DFT results

the study of adsorption in HSE06+D4 (starting from r2SCAN's structures) predicts that the (210) NbRhP surface in Pnma, orthorhombic has an adsorption energy of H by HSE06+D4 of -0.87 eV, an adsorption energy of CO by HSE06+D4 of -1.92 eV and an adsorption energy of H less that of CO by HSE06+D4 of 1.04 eV. the study of adsorption in HSE06+D4 (starting from r2SCAN's structures) gives the (31-1) Nb2Cr2C3 surface in C2/m, monoclinic an adsorption energy of H by HSE06+D4 of -1.06 eV, an adsorption energy of N by HSE06+D4 of -1.30 eV and an adsorption energy of H less that of N by HSE06+D4 of 0.23 eV. the study of adsorption in HSE06+D4 (starting from r2SCAN's structures) predicts that the (101) HfZrP surface in Pnma, orthorhombic has an adsorption energy of H by HSE06+D4 of -1.50 eV. the study of adsorption in HSE06+D4 (starting from r2SCAN+rVV10's structures) predicts that the (011) ZrAsS surface in Immm, orthorhombic has an adsorption energy of H by HSE06+D4 of 0.36 eV.